{"compound": "β-Ga2O3", "space_group": "No. 12", "system": "P_i, defect charge of +5", "method": "r2SCAN meta-GGA", "remark": "rough, as a distortion around the defect is nearly unstable", "P self-force constant along the softest principal axis [eV/Å²]": 55.5, "intermediate principal on-site spring constant k_mid of phosphorus [eV/Å²]": 58.2, "P self-force constant along the stiffest principal axis [eV/Å²]": 64.8}